| Compound | System | Theory | Remark | Energy cost of deforming the surface to its adsorbed geometry [eV] | ΔE$_{def}$ of the adsorbate [eV] | Interaction energy between the distorted adsorbate and distorted surface [eV] | ΔE$_{c}$,nl on adsorption (nonlocal dispersion term) [eV] | Zero-point energy change upon adsorption (ΔZPE) [eV] | top harmonic vibrational wavenumber of the adsorbate [cm⁻¹] |
|---|---|---|---|---|---|---|---|---|---|
| NH adsorbed on bare CoSi2(111), ending in a Si-Co-Si trilayer | coverage 0.91 per nm², intact | r2SCAN+rVV10 | a bond of the surface opens | 0.91 | 0.01 | -5.76 | -0.18 | 0.20 | 3410 |